Simulation summary

[r2SCAN molecular dynamics] bare Pt(111), one impact of a neutral 6.8 eV Xe atom, incident at 30° from the normal, on a line that passes 1.38 Å from Pt at the top and 1.86 Å from Pt at the top, slab at 0 K (remark: one trajectory, not a mean): kinetic energy of the atoms remaining in or on the target in the last MD frame (399 fs) = 1.22 eV, final potential energy gain after 399 fs = 1.38 eV, energy lost to the surrounding solid (modeled as damping) by the end of the simulation at 399 fs = 0.82 eV
[r2SCAN+rVV10] isolated Pd atom on substrate-free 1T-PtS2 single layer with a cross-layer S vacancy pair on nearest-neighbour top and bottom sites, activated state for permeation through the membrane: atom–sheet distance, measured from the sheet's mid-plane = 0.58 Å, net Bader charge of Pd = 0.30 e, Hirshfeld magnetic moment of Pd = 0.00 Bohr magnetons, total spin moment M_tot = 0 Bohr magnetons, shortest palladium–sulfur distance = 2.28 Å, shortest palladium–platinum distance = 2.53 Å
[r2SCAN+rVV10//rev-vdW-DF2] Ti(CH3CH(CH3)OH)(NH)* → Ti(NH)* + CH3CH(CH3)OH* on the N/Ti-terminated TiN(100) surface (remark: the same calculation in rev-vdW-DF2 missed its lab check): activation energy from the adsorbed reactant = 0.95 eV
[ωB97X-D3(BJ)] gaseous SnH2(thf)⁻, doublet, in loosely held pieces, anion of: dihydrido(tetrahydrofuran)tin: net Hirshfeld charge on the Sn atom = -0.50 e, Sn Hirshfeld spin population = 0.91
[DFT-r2SCAN] iridium monosilicide in No. 62, H at an interstitial site, minimum-energy hydrogen site excluding zero-point vibrations, neighbors: 2 Ir, 2 Si: closest H-Ir contact = 1.77 Å, closest H-Si contact = 1.82 Å, distance from H to the nearest ideal Ir lattice site = 1.63 Å
[transition-state theory with Eckart tunneling on ωB97M-V//ωB97X-D3(BJ)] gas-phase protolysis Ir(MeCp)(cod) + HCl → Ir(cod)Cl + MeCpH, MeCpH: 1-methylcyclopentadiene, cod: 1,5-cyclooctadiene (remark: this method missed its lab check on rates): common logarithm of the limiting high-pressure reaction probability per collision at 100 °C = -18.9, common logarithm of the limiting high-pressure reaction probability per collision at 200 °C = -15.9, common logarithm of the limiting high-pressure reaction probability per collision at 300 °C = -13.9, common logarithm of the limiting high-pressure reaction probability per collision at 400 °C = -12.5
[DFT-r2SCAN] beta-gallium(III) oxide, substitutional Hg on the Ga site, on Ga bonded to 6 O at 2.00 Å on average, magnetization 1 μB per cell at charge 0 and 0 μB per cell at charge -1 (remark: this method missed its lab check): (0/-) level relative to the valence band maximum = 1.02 eV, (0/-) level's depth below the conduction band minimum = 2.00 eV
[ωB97M-V/SMD//B3LYP-D4] the aqueous cleavage of the Si-O bond of Si(CH3)3-OSi(OH)3 (a cluster model of a silylated oxide or low-k film) by OH⁻, 3 further explicit waters, etchant at 1 mol/L, associative path (remark: this method missed its lab check): contribution of the gas-phase electronic energy to Δ‡G at T = 25 °C = 69.0 kJ/mol, solvation contribution to the Gibbs free energy of activation (implicit solvent, 25 °C) = 16.9 kJ/mol, vibrational zero-point term in the activation Gibbs energy at T = 25 °C = -6.9 kJ/mol, thermal enthalpy part of the Gibbs energy barrier at 25 °C = 0.0 kJ/mol, ΔG‡ − ΔH‡ at 25 °C (entropic term, −TΔS‡) = 0.4 kJ/mol